Simulation summary

Formula & Space group & Theory & Remark & Formation energy [eV/atom] \\
\hline
SrCa5Se6 & No. 12 & PBEsol & - & -2.04 \\
V5Pd & C2/m & optPBE-vdW & doubtful: it includes the strain energy of another functional's geometry & -0.11 \\
La4AuAg2In & No. 166 & r2SCAN & - & -0.53 \\
CsO2I & C2/c & MACE-MPA-0 (machine-learned potential) & - & -0.98 \\
CoPtNi4Si6 & No. 25 & HSE06 & doubtful: it includes the strain energy of another functional's geometry & -0.48 \\
Bi2Se3O10 & No. 15 & MACE-MPA-0 (machine-learned potential) & - & -1.13 \\
Au2Al2S3Te & C2 & SCAN & doubtful: it includes the strain energy of another functional's geometry & -0.65 \\
V3MoCo3Al & No. 187 & PBEsol & - & 0.02 \\